Simulation summary

According to r2SCAN, Na$_3$BiSb$_2$Te$_6$ in C2/m, monoclinic has a theoretical density of 5.532 g/cm^3, an average nearest-neighbour interatomic distance of 3.132 Å, a unit-cell parameter a of 7.672 Å, a b lattice parameter of 13.29 Å, a cell length c of 7.999 Å and a conventional unit cell angle β of 108.7 °.

At the PBEsol level, NbRh$_2$Al in P4/mmm, tetragonal shows an elastic stiffness c13 of 170.3 GPa, an elastic stiffness c33 of 345.6 GPa, an elastic stiffness c44 of 133.6 GPa, a Poisson's ratio (Hill) of 0.286, a polycrystalline longitudinal sound velocity of 6.338 km s⁻¹ and a transverse wave speed c$_T$ in a polycrystalline solid of 3.468 km s⁻¹.

According to MACE-MPA-0 (machine-learned potential), Na$_2$Tl$_3$Br$_5$ in C2/m, monoclinic has a Hill-averaged shear modulus G$_H$ of 7.07 GPa, a modulus of elasticity (Hill average) of 18.53 GPa, a Poisson's ratio (Hill) of 0.310, a polycrystalline longitudinal sound velocity of 2.243 km s⁻¹, a transverse wave speed c$_T$ in a polycrystalline solid of 1.177 km s⁻¹ and an elastic Debye temperature θ$_D$ of 120.5 K.

According to LAK, LuSi in Cmcm, orthorhombic has a calculated E$_g$ of 0.0 eV. As measured, it has a band gap of 0 eV (metallic, no gap).